Calculated properties

Compound & Space group & Theory & Remark & Result \\
\hline
Ga$_2$NbRh & P4/mmm & r²SCAN & - & σ$_{abs}$/V for a small spherical nanoparticle in water at λ = 400–700 nm 15 μm²/μm³; σ$_{abs}$/V for a small spherical nanoparticle in water at λ = 700–1350 nm 5.0 μm²/μm³ \\
CoMgP$_2$Ru & I$\bar{4}$m2 & r²SCAN & - & unscreened free-electron (Drude) plasma energy 3.71 eV; lowest plasmon excitation energy 21.35 eV; solar absorptance α$_s$ (opaque) 50 %; luminous transmittance of a 10 nm thick film 28 %; bandwidth of hyperbolic dispersion 0.00 eV; average interband ε₂ between 800 and 2500 nm 22 \\
In$_8$Sn$_3$Sr$_3$ & Immm & r²SCAN & - & interband part of Im ε(ω) at a photon energy of 3 eV 12; interband part of Im ε(ω) at a photon energy of 5 eV 3.4 \\
FePa$_2$Th & Cmcm & r²SCAN & - & σ$_{abs}$/V for a small spherical nanoparticle in water at λ = 400–700 nm 8.3 μm²/μm³; σ$_{abs}$/V for a small spherical nanoparticle in water at λ = 700–1350 nm 2.7 μm²/μm³ \\
IrNi$_3$Zn & P2$_1$/c & r²SCAN & - & density of states at the Fermi level with spin-orbit coupling 0.79 per eV per atom; cohesive energy including spin-orbit coupling 4.40 eV atom⁻¹ \\
CsH$_6$NaNi & P312 & r2SCAN shifted to the HSE06 gap & - & long-wavelength refractive index 1.71; high-frequency relative permittivity 2.92; 589 nm refractive index 1.75; optical anisotropy Δn in the long-wavelength limit 0.030; optical anisotropy Δn (589 nm) 0.034; V-number 22 \\
DyHoSe$_4$Tl$_2$ & P2/m & HSE06 & 4f levels left out & computed energy band gap 1.68 eV \\
Ba$_3$N$_4$U & Fmm2 & r2SCAN shifted to the HSE06 gap & - & computed absorption threshold measured from the band-gap energy 0.42 eV; absorption threshold for vertical transitions at α = 10 μm⁻¹ 2.74 eV; optical absorption coefficient for vertical transitions at a wavelength of 589 nm 0.51 per μm; ideal solar conversion efficiency of a 0.5 micron thick PV cell without phonon-assisted absorption 17.3 % \\
HfZrNiRh & F-43m & r²SCAN & - & interband part of Im ε(ω) at a photon energy of 3 eV 12; interband part of Im ε(ω) at a photon energy of 5 eV 9.6 \\
AlAuEr & Pnma & r²SCAN & - & E$_{form}$ -0.89 eV atom⁻¹ \\
Ca$_2$Ir$_2$Si & C2/c & r²SCAN & - & interband part of Im ε(ω) at a photon energy of 0.5 eV 20; interband part of Im ε(ω) at a photon energy of 0.75 eV 29; interband part of Im ε(ω) at a photon energy of 1 eV 31; interband part of Im ε(ω) at a photon energy of 1.25 eV 19; interband part of Im ε(ω) at a photon energy of 1.5 eV 18; interband part of Im ε(ω) at a photon energy of 2 eV 13 \\
Ga$_4$Ti$_3$Zn & Pmna & r²SCAN & - & total magnetic moment per atom 0.00 μ_B/atom \\